Calculated properties

crystal, space group, system, theory, remark, result
monoclinic ordered Zr0.5Ti0.5Se2, P2/m, "(100) biaxial strain, ε = -2.4%", r²SCAN+D3(BJ), doubtful, density of states within about 0.2 eV of the Fermi level 0.126 states/eV per atom
monoclinic GeNb3C3Sn, Pm, -, DFT (PBEsol), -, density of states within about 0.2 eV of the Fermi level 0.383 states/eV per atom
Zr5Al2C3, R-3m, -1.5% biaxial strain in the (0001) plane, vdW-DF-cx, -, density of states within about 0.2 eV of the Fermi level 0.310 states/eV per atom
trigonal TiZrNbO6, P3m1, -, MS2, -, density of states within about 0.2 eV of the Fermi level 0.438 states/eV per atom; spin polarisation near the Fermi level 100 %; largest spin moment on one atom 0.622 μB
C15 Ni2Ca, -, -, DFT-LDA, -, density of states within about 0.2 eV of the Fermi level 0.924 states/eV per atom
PdIn2Cu3Sn2, Pm, on the lattice of PdAg2Cu3Sn2, DFT (PBE), -, density of states within about 0.2 eV of the Fermi level 0.365 states/eV per atom
rhombohedral Al3AuHf2, R-3m, "(11-20) biaxial strain, ε = +1.2%", DFT (PBEsol), -, density of states within about 0.2 eV of the Fermi level 0.682 states/eV per atom
tetragonal NiRuVSi, I-4m2, at p = 16 GPa, rev-vdW-DF2, -, density of states within about 0.2 eV of the Fermi level 0.979 states/eV per atom; mean Fermi velocity 2.096 10⁵ m/s; spin polarisation near the Fermi level -16.51 %; largest spin moment on one atom 0.625 μB
monoclinic AlCuAg, C2/m, "(001) biaxial strain, ε = +3%", DFT (PBE), -, density of states within about 0.2 eV of the Fermi level 0.241 states/eV per atom
Sn3TeSe5, P31m, on the lattice of Pt3TeSe5, DFT (PBEsol), -, density of states within about 0.2 eV of the Fermi level 0.312 states/eV per atom
tetragonal TaHfB2, P4/mmm, same cell size and shape as HfTaC2, r2SCAN meta-GGA, -, density of states within about 0.2 eV of the Fermi level 0.270 states/eV per atom; mean Fermi velocity 8.802 10⁵ m/s
rhombohedral SbFeNi2O6, R3, "(0001) biaxial strain, ε = -2%", DFT (PBE), doubtful, density of states within about 0.2 eV of the Fermi level 0.257 states/eV per atom; spin polarisation near the Fermi level -98.85 %; energy relative to the unstrained cell 8.603 meV/atom
rhombohedral FeMnBi2O6, R3, -, SCAN, -, density of states within about 0.2 eV of the Fermi level 0.577 states/eV per atom; spin polarisation near the Fermi level -55.38 %; largest spin moment on one atom 3.790 μB
NbSe2, -, sheet, DFT (PBE), -, density of states within about 0.2 eV of the Fermi level 0.908 states/eV per atom; mean in-plane Young's modulus of the sheet 77.50 N/m
trigonal MoZrN2, P-3m1, "(0001) biaxial strain, ε = -4.5%", LAK, -, density of states within about 0.2 eV of the Fermi level 0.248 states/eV per atom
VCo2Si6, P-3m1, -, DFT-LDA, -, density of states within about 0.2 eV of the Fermi level 0.392 states/eV per atom
hexagonal ReMoS2Se2, P-6m2, +1% strain applied along the [1-100] axis, optB88-vdW, -, density of states within about 0.2 eV of the Fermi level 0.417 states/eV per atom
Fe7Pt, Cmmm, on the lattice of Fe7Co, optB88-vdW, -, density of states within about 0.2 eV of the Fermi level 0.917 states/eV per atom; spin polarisation near the Fermi level 23.14 %; largest spin moment on one atom 2.503 μB
NbWTe4, -, freestanding sheet, DFT (PBEsol), -, density of states within about 0.2 eV of the Fermi level 0.305 states/eV per atom
tetragonal PdAuMg6, P4/mmm, -, DFT (PBEsol), "doubtful: the k-mesh, or the interpolation on it, may be too coarse", density of states within about 0.2 eV of the Fermi level 0.299 states/eV per atom
orthorhombic GaIn3Ag3Au, Amm2, "(010) biaxial strain, ε = -3%", AM05, -, "density of states within about 0.2 eV of the Fermi level 0.309 states/eV per atom; energy relative to the unstrained cell 7.448 meV/atom; mean in-plane stress, positive in tension -2.139 GPa"
tetragonal Cd2Hg2O3Te, P4/mmm, -, DFT (PBE), doubtful, density of states within about 0.2 eV of the Fermi level 0.201 states/eV per atom
monoclinic RuZrSr2O6, C2/m, -2.4% strain applied along the [001] axis, DFT (PBE), -, "density of states within about 0.2 eV of the Fermi level 0.269 states/eV per atom; spin polarisation near the Fermi level -98.62 %; largest spin moment on one atom 1.406 μB; energy relative to the unstrained cell 5.031 meV/atom; uniaxial stress, positive in tension -4.880 GPa"
trigonal titanium disulfide (TiS2), P-3m1, "(0001) biaxial strain, ε = +3%", PW91, doubtful, density of states within about 0.2 eV of the Fermi level 0.146 states/eV per atom